DFT results

When wurtzite CdSe (P63mc) with Br on 1.39% of the Se sites (2.4×10²⁰ cm⁻³) (periodic array of neutral dopants, at the undoped r2SCAN+rVV10 lattice, no spin-orbit coupling) is calculated with r²SCAN (remark: not checked against measurements), the number of free electrons per dopant is 1. When substitutionally Sb-doped Zn₂SnO₄ (P₄₁₂₂) (6.25% of Zn sites, 1.5×10²¹ cm⁻³) (ordered array of neutral impurities, 4 nearest-neighbor O, pure host's r2SCAN lattice, local symmetry 2, spin-orbit coupling neglected) is calculated with HSE06 on r²SCAN geometries (remark: not checked against measurements; one dopant per cell can't show mixed charge states), the number of free electrons per dopant is 1.